First-principles data

Formula; Space group; System; Theory; Remark; Result
L10 VIr; P4/mmm, No. 123; point defect Ge_Ir, 1 of 16 replaced; HSE06; -; density of states within about 0.4 eV of the Fermi level 0.580 states/eV per atom
Ag4Mn3Te8; R-3m, No. 166; point defect Al_Mn, 1 of 6 replaced; r2SCAN+rVV10; -; "density of states within about 0.4 eV of the Fermi level 0.444 states/eV per atom; spin polarisation near the Fermi level 45.38 %; net spin moment of the cell 18.25 μB; largest spin moment on one atom 4.167 μB"
Ti2Ni2Cu2InAl; P-4m2, No. 115; neutral point defect V_Ti (8-fold site), simulation box of 32 atoms; HSEsol; -; density of states within about 0.4 eV of the Fermi level 0.406 states/eV per atom
ScCo2In; P4/mmm, No. 123; neutral point defect V_In, simulation box of 32 atoms; TASK; -; density of states within about 0.4 eV of the Fermi level 0.721 states/eV per atom
FeRhS4; P2_1/c, No. 14; neutral point defect S_Rh, simulation box of 24 atoms; PBEsol; -; density of states within about 0.4 eV of the Fermi level 0.600 states/eV per atom
Nb8Ta3AlMo4; Pm-3m, No. 221; -; r2SCAN; -; density of states within about 0.4 eV of the Fermi level 0.874 states/eV per atom
LaHfAu2Ga2; Amm2, No. 38; -; AM05; -; density of states within about 0.4 eV of the Fermi level 0.624 states/eV per atom
Mo3Al2C; P4132; P substituting for C, 1 in 4; PBEsol; -; density of states within about 0.4 eV of the Fermi level 0.670 states/eV per atom
MoAl4; Cm, No. 8; point defect Ag_Mo (11-fold site), 1 of 6 replaced; LDA; -; density of states within about 0.4 eV of the Fermi level 0.263 states/eV per atom
La7YCo3; P3, No. 143; neutral point defect V_La (site 2 of 3), simulation box of 33 atoms; r2SCAN; doubtful: this method may have relaxed the cell to another structure than the given one; density of states within about 0.4 eV of the Fermi level 1.000 states/eV per atom
BaMg2Au2; I4/mmm; Li substituting for Au, 1 in 10; r2SCAN+rVV10; -; density of states within about 0.4 eV of the Fermi level 0.495 states/eV per atom
YScSb2; P-3m1, No. 164; neutral point defect Sb_i, simulation box of 36 atoms; optB86b-vdW; -; density of states within about 0.4 eV of the Fermi level 0.298 states/eV per atom
LaZnAl2Si; I4mm, No. 107; neutral point defect Si_Zn, simulation box of 25 atoms; M06-SX; -; density of states within about 0.4 eV of the Fermi level 0.287 states/eV per atom
Mg2NiSi; P6_3/mmc, No. 194; (10-10) facet, 7.1 Å thick film; v2-sregTM; -; density of states within about 0.4 eV of the Fermi level 0.447 states/eV per atom
FeNi5Pt8In2; Fmmm, No. 69; -; PBEsol; -; "density of states within about 0.4 eV of the Fermi level 0.981 states/eV per atom; spin polarisation near the Fermi level -35.76 %; largest spin moment on one atom 3.127 μB; energy of mixing from Fe3Pt4In and Ni3Pt4In in the Pmmm structure -26.16 meV/atom"
Sc2Rh4Cu2B; I4/mmm; Ga substituting for B, 1 in 4; r2SCAN; -; density of states within about 0.4 eV of the Fermi level 0.353 states/eV per atom
Y6C3Se2; C2/m, No. 12; neutral point defect B_i, simulation box of 33 atoms; LDA; -; density of states within about 0.4 eV of the Fermi level 0.447 states/eV per atom
ordered Hf2Se0.5S0.5; P-6m2, No. 187; neutral point defect Se_S, simulation box of 24 atoms; PBEsol; -; density of states within about 0.4 eV of the Fermi level 0.458 states/eV per atom
MgPd7As2Te2; I4/mmm, No. 139; neutral point defect Te_Pd (6-fold site), simulation box of 24 atoms; AM05; -; density of states within about 0.4 eV of the Fermi level 0.399 states/eV per atom
1T-NbS2; -; point defect O_S, 1 of 18 replaced; r2SCAN+D3(BJ); -; density of states within about 0.4 eV of the Fermi level 0.461 states/eV per atom
SrMg2Pd; Cmcm, No. 63; neutral point defect V_Sr, simulation box of 32 atoms; r2SCAN; -; density of states within about 0.4 eV of the Fermi level 0.507 states/eV per atom
Hf3Fe8Ga; Cm, No. 8; neutral point defect Fe_Hf (next to 12 Fe, 3 Ga and 1 Hf), simulation box of 36 atoms; PBEsol; -; "density of states within about 0.4 eV of the Fermi level 0.858 states/eV per atom; spin polarisation near the Fermi level -1.50 %; net spin moment of the cell 40.67 μB; largest spin moment on one atom 2.771 μB"
La2Pd3AuAs4; P-4m2, No. 115; neutral point defect V_La, simulation box of 30 atoms; PBEsol; -; density of states within about 0.4 eV of the Fermi level 0.384 states/eV per atom
La3HfBi5; P6_3/mcm, No. 193; point defect Sr_La, 1 of 12 replaced; vdW-DF; -; density of states within about 0.4 eV of the Fermi level 0.355 states/eV per atom
RhBiS2; R-3m, No. 166; neutral point defect Rh_Bi, simulation box of 28 atoms; N12; -; density of states within about 0.4 eV of the Fermi level 0.299 states/eV per atom
ThSi2-type YSi2; I41/amd; Hf substituting for Y, 1 in 10; MS1; -; density of states within about 0.4 eV of the Fermi level 0.368 states/eV per atom
ordered Hf0.5Zr0.5Ga3; P4/mmm, No. 123; point defect Al_Ga (next to 8 Ga and 4 Hf), 1 of 24 replaced; HSE06; -; density of states within about 0.4 eV of the Fermi level 0.342 states/eV per atom
TaV2W2Si10; I4/mmm, No. 139; point defect Ge_Si (next to 5 Si, 4 V and 1 W), 10% Ge doping; rev-vdW-DF2; -; density of states within about 0.4 eV of the Fermi level 0.285 states/eV per atom
Zr4Co3NiGe4; I-42m, No. 121; -; PBEsol; -; "density of states within about 0.4 eV of the Fermi level 0.753 states/eV per atom; spin polarisation near the Fermi level -1.24 %; largest spin moment on one atom 0.198 μB; energy of mixing from ZrCoGe and ZrNiGe in the P4/nmm structure 8.161 meV/atom"
In2Ga2PSb3; R-3m, No. 166; -; r2SCAN+SOC; -; density of states within about 0.4 eV of the Fermi level 0.459 states/eV per atom
Fr2KCdF6; I4/m; S substituting for F (site 1 of 2), 1 in 18; HISS; doubtful: the average over energy may be far from the value at the Fermi level itself, and can even change the other way; density of states within about 0.4 eV of the Fermi level 0.419 states/eV per atom
TaNi6Ga; P4/mmm, No. 123; -; PBEsol; -; density of states within about 0.4 eV of the Fermi level 0.434 states/eV per atom